DFT results

tetragonal BaPd2Sb2 [No. 139] / r2SCAN / volume 25.0 Å³/atom
rhombohedral Bi2SbS [No. 166] / N12 / volume 27.7 Å³/atom